{"formula": "monoclinic La6BiSbO6", "sg": "Cm, #8", "xc": "PBEsol", "hole mass (harmonic mean over directions) [m_e]": 0.303, "energy of mixing from La3BiO3 and La3SbO3 in the C2/m structure [meV/atom]": 0.410}
{"formula": "rhombohedral intermetallic MnGa4", "sg": "R-3m, #166", "xc": "PBEsol+DMFT", "largest lasting moment of a d shell in the paramagnet [μB]": 0.665, "largest instantaneous moment of a d shell [μB]": 1.989}
{"formula": "intermetallic CrAl", "case": "thin film exposing the (110) face, about 11 Å thick", "xc": "LDA", "remark": "doubtful", "density of states within about 0.2 eV of the Fermi level [states/eV per atom]": 0.813, "spin polarisation near the Fermi level [%]": 0.95, "largest spin moment on one atom [μB]": 2.316}
{"formula": "monoclinic yttrium chromium manganese oxide (Y2CrMnO6)", "sg": "P21/c, #14", "case": "(010) surface plane, 5.6 Å film", "xc": "PBEsol", "remark": "not the ground state", "surface energy [J/m2]": 1.28}
{"formula": "monoclinic YLuSc2Ta4O16", "sg": "C2, #5", "xc": "MACE-MPA-0 (machine-learned potential)", "shear modulus (Hill average) [GPa]": 60.54, "Young's modulus (Hill average) [GPa]": 161.2, "highest zone-centre vibration of the computed cell [cm⁻¹]": 795.2, "energy of mixing from LuScTa2O8 and YScTa2O8 in the C2 structure [meV/atom]": 0.582, "Poisson's ratio (Hill average)": 0.331, "longitudinal speed of sound in a polycrystal [km/s]": 5.548}
{"formula": "orthorhombic caesium tribromide", "sg": "Pnma, #62", "xc": "PBE0", "calculated widest gap near the Fermi level [eV]": 4.245, "calculated gap between filled and empty levels [eV]": 4.245}
{"formula": "trigonal Hf2SnS4Se2", "sg": "P3m1, #156", "case": "v_S[0] (site 3 of 4), 36-atom cell", "xc": "DSH+SOC", "calculated widest gap near the Fermi level [eV]": 1.218, "calculated gap between filled and empty levels [eV]": 1.218}
{"formula": "tetragonal barium indium aluminum telluride (BaInAlTe4)", "sg": "P4/nbm, #125", "xc": "r2SCAN+rVV10", "remark": "doubtful: it includes the strain energy of another functional's geometry", "formation energy [eV/atom]": -1.00}
{"formula": "orthorhombic intermetallic Zn3In (010) surface", "sg": "Cmcm, #63", "case": "12.6 Å film", "xc": "PBEsol", "density of states within about 0.2 eV of the Fermi level [states/eV per atom]": 0.320}
{"formula": "trigonal WMo3S6Te2", "sg": "P3m1, #156", "case": "Re_Mo (site 1 of 3), 1 in 9", "xc": "EV93", "calculated gap between filled and empty levels [eV]": 0.000}
{"formula": "Mg2WPd9", "sg": "P4/mmm", "case": "Sn substituting for Mg, 1 in 8", "xc": "GAM", "density of states within about 0.4 eV of the Fermi level [states/eV per atom]": 0.583}
{"formula": "orthorhombic Ag2GeS3 (010) surface", "sg": "Imm2, #44", "case": "11.6 Å film", "xc": "r²SCAN", "electron affinity [eV]": 4.93}